Ga₂O₃ [No. 12], β-gallia structure, lattice parameters b < c < a, monoclinic angle 104°, uniaxially strained normal to the (010) plane, laterally clamped by r2SCAN (remark: past the first instability in r2SCAN) => lowest vibrational frequency of a small supercell strained 9% in tension (rigid translations removed, imaginary shown as negative) 1.86 THz, lowest vibrational frequency of a small supercell strained 12% in tension (rigid translations removed, imaginary shown as negative) -1.33 THz, lowest vibrational frequency of a small supercell strained 18% in tension (rigid translations removed, imaginary shown as negative) -2.58 THz